Computed values

When lithium metavanadate (LiVO3) (C2/c, monoclinic) is calculated with a symmetry test for piezoelectricity, the maximum thickness-extensional electromechanical coupling k_t² is 0.0 %, the d33,max is 0.0 pC/N, the magnitude of d33 along [001] is 0.0 pC/N, the highest longitudinal piezoelectric stress constant is 0.00 C/m², the maximum effective transverse piezoelectric coefficient e31,f is 0.00 C/m² and the maximum piezoelectric voltage constant g33 is 0.0 mV m/N. When LiCaCuSiS4 (P21/c) is calculated with a symmetry test for piezoelectricity, the maximum thickness-extensional electromechanical coupling k_t² is 0.0 %, the d33,max is 0.0 pC/N, the magnitude of d33 along [001] is 0.0 pC/N, the highest longitudinal piezoelectric stress constant is 0.00 C/m², the maximum effective transverse piezoelectric coefficient e31,f is 0.00 C/m² and the maximum piezoelectric voltage constant g33 is 0.0 mV m/N. We ran a symmetry test for piezoelectricity on metaboric acid (HBO2) (P2_1/c, monoclinic) and found that its maximum thickness-extensional electromechanical coupling k_t² is 0.0 %, its d33,max is 0.0 pC/N, its magnitude of d33 along [001] is 0.0 pC/N, its highest longitudinal piezoelectric stress constant is 0.00 C/m², its maximum effective transverse piezoelectric coefficient e31,f is 0.00 C/m² and its maximum piezoelectric voltage constant g33 is 0.0 mV m/N. When ilmenite-type sodium niobate (R-3, rhombohedral) is calculated with a symmetry test for piezoelectricity, the maximum thickness-extensional electromechanical coupling k_t² is 0.0 %, the d33,max is 0.0 pC/N, the magnitude of d33 along [001] is 0.0 pC/N, the highest longitudinal piezoelectric stress constant is 0.00 C/m², the maximum effective transverse piezoelectric coefficient e31,f is 0.00 C/m² and the maximum piezoelectric voltage constant g33 is 0.0 mV m/N. We ran a symmetry test for piezoelectricity on Ba2Ta2O7 (Cmcm) and found that its maximum thickness-extensional electromechanical coupling k_t² is 0.0 %, its d33,max is 0.0 pC/N, its magnitude of d33 along [001] is 0.0 pC/N, its highest longitudinal piezoelectric stress constant is 0.00 C/m², its maximum effective transverse piezoelectric coefficient e31,f is 0.00 C/m² and its maximum piezoelectric voltage constant g33 is 0.0 mV m/N. We ran DFT-r2SCAN on aluminum nitride (AlN) (I-43d, cubic) and found that its maximum thickness-extensional electromechanical coupling k_t² is 1.8 %, its d33,max is 2.6 pC/N, its highest longitudinal piezoelectric stress constant is 0.90 C/m², its maximum effective transverse piezoelectric coefficient e31,f is 0.78 C/m², its maximum piezoelectric voltage constant g33 is 24.8 mV m/N and its highest thin-film figure of merit for energy harvesting (e31,f²/ε) is 5.9 GPa. We ran DFT-r2SCAN on scandium titanium oxide (Sc2TiO5) (Cmc2_1, orthorhombic) and found that its maximum thickness-extensional electromechanical coupling k_t² is 0.0 %, its d33,max is 0.8 pC/N, its highest longitudinal piezoelectric stress constant is 0.13 C/m², its maximum effective transverse piezoelectric coefficient e31,f is 0.22 C/m², its maximum piezoelectric voltage constant g33 is 5.5 mV m/N and its highest thin-film figure of merit for energy harvesting (e31,f²/ε) is 0.3 GPa. When RbNbO3 (P4mm) is calculated with DFT-r2SCAN, the maximum thickness-extensional electromechanical coupling k_t² is 15.8 %, the d33,max is 33.5 pC/N, the highest longitudinal piezoelectric stress constant is 1.18 C/m², the maximum effective transverse piezoelectric coefficient e31,f is 1.08 C/m², the maximum piezoelectric voltage constant g33 is 436.7 mV m/N and the highest thin-film figure of merit for energy harvesting (e31,f²/ε) is 12.2 GPa. We ran r2SCAN+rVV10 on Na3 S3 Se1 Ta1 (R3c, rhombohedral) and found that its maximum thickness-extensional electromechanical coupling k_t² is 8.5 %, its d33,max is 24.0 pC/N, its highest longitudinal piezoelectric stress constant is 0.55 C/m², its maximum effective transverse piezoelectric coefficient e31,f is 0.29 C/m², its maximum piezoelectric voltage constant g33 is 235.6 mV m/N and its highest thin-film figure of merit for energy harvesting (e31,f²/ε) is 1.0 GPa. We ran r2SCAN+rVV10 on Cd3 S2 Se1 (Fdd2, orthorhombic) and found that its maximum thickness-extensional electromechanical coupling k_t² is 1.6 %, its d33,max is 7.3 pC/N, its highest longitudinal piezoelectric stress constant is 0.34 C/m², its maximum effective transverse piezoelectric coefficient e31,f is 0.34 C/m², its maximum piezoelectric voltage constant g33 is 85.3 mV m/N and its highest thin-film figure of merit for energy harvesting (e31,f²/ε) is 1.4 GPa. When VO2F (Cc) is calculated with DFT-r2SCAN, the maximum thickness-extensional electromechanical coupling k_t² is 59.3 %, the highest longitudinal piezoelectric stress constant is 2.97 C/m², the maximum effective transverse piezoelectric coefficient e31,f is 7.64 C/m², the maximum piezoelectric voltage constant g33 is 250.4 mV m/N, the highest thin-film figure of merit for energy harvesting (e31,f²/ε) is 80.8 GPa and the hydrostatic charge constant (dh) is 16.2 pC/N. When wurtzite beryllium oxide (P6_3mc, hexagonal) is calculated with DFT-r2SCAN, the maximum thickness-extensional electromechanical coupling k_t² is 0.2 %, the d33,max is 0.6 pC/N, the highest longitudinal piezoelectric stress constant is 0.26 C/m², the maximum effective transverse piezoelectric coefficient e31,f is 0.21 C/m², the maximum piezoelectric voltage constant g33 is 9.8 mV m/N and the highest thin-film figure of merit for energy harvesting (e31,f²/ε) is 0.7 GPa. We ran DFT-r2SCAN on CaMg5Ta2O2N6 (Imm2) and found that its maximum thickness-extensional electromechanical coupling k_t² is 35.6 %, its d33,max is 104.0 pC/N, its highest longitudinal piezoelectric stress constant is 14.99 C/m², its maximum effective transverse piezoelectric coefficient e31,f is 10.51 C/m², its maximum piezoelectric voltage constant g33 is 137.8 mV m/N and its highest thin-film figure of merit for energy harvesting (e31,f²/ε) is 120.4 GPa. We ran DFT-r2SCAN on chalcopyrite BeSiN2 (I-42d) and found that its maximum thickness-extensional electromechanical coupling k_t² is 0.0 %, its d33,max is 0.2 pC/N, its highest longitudinal piezoelectric stress constant is 0.11 C/m², its maximum effective transverse piezoelectric coefficient e31,f is 0.11 C/m², its maximum piezoelectric voltage constant g33 is 3.0 mV m/N and its highest thin-film figure of merit for energy harvesting (e31,f²/ε) is 0.2 GPa. When barium magnesium zinc sulfide (BaMgZnS3) (Pmn2_1, orthorhombic) is calculated with DFT-r2SCAN, the maximum thickness-extensional electromechanical coupling k_t² is 5.9 %, the d33,max is 19.0 pC/N, the highest longitudinal piezoelectric stress constant is 0.64 C/m², the maximum effective transverse piezoelectric coefficient e31,f is 0.89 C/m², the maximum piezoelectric voltage constant g33 is 177.2 mV m/N and the highest thin-film figure of merit for energy harvesting (e31,f²/ε) is 8.7 GPa. We ran DFT-r2SCAN on lithium magnesium titanium oxide (Li2MgTiO4) (Pmn2_1, orthorhombic) and found that its maximum thickness-extensional electromechanical coupling k_t² is 22.8 %, its d33,max is 30.2 pC/N, its highest longitudinal piezoelectric stress constant is 1.34 C/m², its maximum effective transverse piezoelectric coefficient e31,f is 1.50 C/m², its maximum piezoelectric voltage constant g33 is 256.4 mV m/N and its highest thin-film figure of merit for energy harvesting (e31,f²/ε) is 25.5 GPa.